- MgCd2HgTe4 in Cm, -2.4% uniaxial strain along [001]: DFT (PBEsol) maximum distance from Te to its first-shell neighbors 2.818 angstrom, mean strain normal to the load axis 0.821 %